DFT (r2SCAN) run on orthorhombic Zn5Ca2Si (space group Cmcm) finished: bare conduction-electron plasma energy Ep = 3.77 eV, lowest principal unscreened plasma frequency = 3.18 eV, lowest plasmon excitation energy = 12.67 eV, Q_LSP (−ε′/ε″) at 633 nm = 0.15, solar absorptance of an opaque sample = 36 %, visible transmittance T_vis at a film thickness of 10 nm = 25 %
r2SCAN+rVV10 run on tetragonal Ag2Sb3Te3Se2 (space group I4/mmm) finished: bare conduction-electron plasma energy Ep = 4.62 eV, lowest principal unscreened plasma frequency = 0.93 eV, lowest plasmon excitation energy = 4.68 eV, energy width of the transparent range above the plasmon = 0.00 eV, Q_LSP (−ε′/ε″) at 633 nm = 0.27, solar absorptance of an opaque sample = 31 %
DFT (r2SCAN) run on orthorhombic AgSc2Y (space group Immm) finished: bare conduction-electron plasma energy Ep = 3.02 eV, lowest principal unscreened plasma frequency = 2.57 eV, lowest plasmon excitation energy = 11.93 eV, Q_LSP (−ε′/ε″) at 633 nm = 0.05, solar absorptance of an opaque sample = 43 %, visible transmittance T_vis at a film thickness of 10 nm = 33 %
DFT (r2SCAN) run on V4GaC2As (space group P-6m2) finished: bare conduction-electron plasma energy Ep = 3.40 eV, lowest principal unscreened plasma frequency = 1.95 eV, lowest plasmon excitation energy = 22.05 eV, solar absorptance of an opaque sample = 45 %, visible transmittance T_vis at a film thickness of 10 nm = 21 %, spectral width of the hyperbolic regime = 0.00 eV
DFT (r2SCAN) run on hexagonal RuTa3Ti2 (space group P63/mmc) finished: bare conduction-electron plasma energy Ep = 2.92 eV, lowest principal unscreened plasma frequency = 1.95 eV, lowest plasmon excitation energy = 18.58 eV, Q_LSP (−ε′/ε″) at 633 nm = 0.38, solar absorptance of an opaque sample = 38 %, visible transmittance T_vis at a film thickness of 10 nm = 22 %
DFT (r2SCAN) run on monoclinic Al3Ga4 (space group C2/m) finished: bare conduction-electron plasma energy Ep = 9.44 eV, lowest principal unscreened plasma frequency = 8.85 eV, lowest plasmon excitation energy = 14.38 eV, Q_LSP (−ε′/ε″) at 633 nm = 2.1, solar absorptance of an opaque sample = 10 %, visible transmittance T_vis at a film thickness of 10 nm = 8 %
DFT (r2SCAN) run on trigonal TiZrSc (space group P-3m1) finished: bare conduction-electron plasma energy Ep = 2.96 eV, lowest principal unscreened plasma frequency = 1.92 eV, lowest plasmon excitation energy = 15.25 eV, Q_LSP (−ε′/ε″) at 633 nm = 0.13, solar absorptance of an opaque sample = 40 %, visible transmittance T_vis at a film thickness of 10 nm = 20 %
r2SCAN+rVV10 run on monoclinic Y6Ge2Te3Se (space group C2/m) finished: bare conduction-electron plasma energy Ep = 3.54 eV, lowest principal unscreened plasma frequency = 3.03 eV, lowest plasmon excitation energy = 1.08 eV, energy width of the transparent range above the plasmon = 0.00 eV, solar absorptance of an opaque sample = 63 %, visible transmittance T_vis at a film thickness of 10 nm = 45 %
r2SCAN+rVV10 run on rhombohedral Bi2AuSe (space group R-3m) finished: bare conduction-electron plasma energy Ep = 8.06 eV, lowest principal unscreened plasma frequency = 7.73 eV, lowest plasmon excitation energy = 10.86 eV, Q_LSP (−ε′/ε″) at 633 nm = 0.48, solar absorptance of an opaque sample = 21 %, visible transmittance T_vis at a film thickness of 10 nm = 14 %
DFT (r2SCAN) run on filled skutterudite Ru4SrSb12 finished: bare conduction-electron plasma energy Ep = 1.70 eV, lowest plasmon excitation energy = 16.23 eV, solar absorptance of an opaque sample = 54 %, visible transmittance T_vis at a film thickness of 10 nm = 18 %, average imaginary part of the interband relative permittivity (800–2500 nm) = 12
DFT (r2SCAN) run on trigonal IrRh2Y3 (space group P-3m1) finished: bare conduction-electron plasma energy Ep = 3.91 eV, lowest plasmon excitation energy = 10.74 eV, Q_LSP (−ε′/ε″) at 633 nm = 0.69, solar absorptance of an opaque sample = 38 %, visible transmittance T_vis at a film thickness of 10 nm = 46 %, spectral width of the hyperbolic regime = 0.00 eV
DFT (r2SCAN) run on tetragonal Sn3InNi4Sr2 (space group P-4m2) finished: bare conduction-electron plasma energy Ep = 4.30 eV, lowest principal unscreened plasma frequency = 3.46 eV, lowest plasmon excitation energy = 12.40 eV, Q_LSP (−ε′/ε″) at 633 nm = 0.63, solar absorptance of an opaque sample = 38 %, visible transmittance T_vis at a film thickness of 10 nm = 41 %